When the aqueous cleavage of the Ge-H bond of GeH(SiH3)F-H (a cluster model of SiGe) by water (3 further explicit waters, in pure water, associative path) is calculated with DLPNO-CCSD(T)/CBS//B3LYP-D4 plus ωB97M-V/SMD solvation (remark: this method missed its lab check; no saddle was found, so a constrained structure stands in for it), the G_rel of the 1st TS (forming Ge–O bond, 25 °C, zero at separated reactants) is 25.1 kJ mol⁻¹.
When Si substituting for Ru at the I2 intrinsic stacking fault on (0001) in Ru (P6_3/mmc) is calculated with r²SCAN (remark: this method missed its lab check), the change in fault energy per 1% of sites, estimated for a dilute random solid solution is -22.7 mJ/m².